cubic zinc sulfide, vacancy–Al defect pair (V_{Zn}–Al_{Zn}), charge -1, atom: S with 1 Al at 2.21 Å and 2 Zn at 2.31 Å, 2.2 Å from the defect by r2SCAN ΔSCF (remark: such values missed their lab check, which had only other elements) -> binding-energy shift of the S 2p photoemission peak from its position in the defect-free material -0.69 eV, S 2p initial-state CLS vs. defect-free bulk -0.84 eV, core-hole screening component of the sulfur 2p XPS chemical shift vs. the defect-free crystal 0.15 eV